* SiO2(101) (α-cristobalite, OSiMe3: 2.4 nm⁻², OH: 2.4 nm⁻²), surface Si atom (bonded to O and 2 C, and to F of the adsorbate; 1.4 Å below the adsorbate-free surface's top heavy atom) beside reacted SiF4 (split into CH3F3Si (with CH3 from the slab, with no bond to the surface) and F (on Si)), adsorbate coverage of 0.61 per nm²: r²SCAN+rVV10 (remark: one of several forms of this termination; other products may be lower) d_Si-O 1.63 Å, d_Si-C 1.84 Å, silicon–fluorine bond distance to the adsorbate 1.62 Å